Task: estimate the r²SCAN+rVV10 result for a surface Si atom (bonded to 4 O; 3.0 Å below the surface's top heavy atom; one of 4 alike) of α-cristobalite SiO2(101) with a surface NH2 density of 4.9 nm⁻² (remark: one of several forms of this termination; the surface is metastable, as it has a lower form).
Answer: shortest Si-O bond distance 1.61 Å and length of the longest silicon–oxygen bond 1.62 Å

Q: What does r²SCAN+rVV10 give for a Si atom (in C8H11O2Si; bonded to 2 O and C, and to 2 O of the surface) of the adsorbed product of the step O-H* + SiPh(OMe)3 → O-SiPh(OMe)2* + MeOH on hydroxylated monoclinic HfO2 (-111) facet with 2.3 terminal OH and 2.3 μ-OH groups per nm² (0.76 nm⁻² coverage) (remark: the product may have lower forms)?
A: The shortest Si-O bond distance is 1.77 Å, the length of the longest silicon–oxygen bond is 1.80 Å, the bonded Si–C distance is 1.89 Å, the shortest Si–O bond length to the surface is 1.65 Å, the longest Si–O bond length to the surface is 1.80 Å and the perpendicular height above the outermost heavy atom of the adsorbate-free substrate is 0.4 Å.